1. SiO2-covered Si(111), Si atom (bonded to 4 O at 1.60 to 1.63 Å; 6.0 Å into the amorphous SiO2 from the interface) in a stack: DFT-HSE06 (remark: one small model of the interface) intrinsic-atomic-orbital (IAO) charge of Si (ground state) 1.82 e
2. SiO2 on the polar faces of 4H-SiC (model 4), Si atom (bonded to 4 C at 1.80 to 1.92 Å; 1.8 Å from the defect's centre; 1.3 Å into the 4H-SiC from the interface at the C face (000-1) of 4H-SiC) at a C dangling bond (backed by three Si) (charge -1; 0.8 Å into the 4H-SiC from the interface at the C face (000-1) of 4H-SiC) in a stack: DFT-HSE06 (remark: one small model of the interface) intrinsic-atomic-orbital (IAO) charge of Si (ground state) 1.06 e